monoclinic zirconium oxide, Ge-on-Zr substitution (Ge$_{Zr}$), charge -1, spin 1/2, about C1 symmetry, nucleus: Zr with 7 O at 2.04 to 2.28 Å, 3.65 Å from the atom with the most spin
functional: hybrid DFT (HSE06)
remark: this charge is never the stable one
quadrupolar coupling constant of ⁹¹Zr: -21.9 MHz
EFG asymmetry (V$_{xx}$ − V$_{yy}$)/V$_{zz}$: 0.45
integrated spin magnetization in the atom's Voronoi volume: 0.011 electrons
s-orbital spin population in the atom's PAW sphere: 0.002 electrons
net p-electron spin within the atom's projector augmented-wave sphere: 0.001 electrons
d-projected spin magnetization within the atom's PAW sphere: 0.009 electrons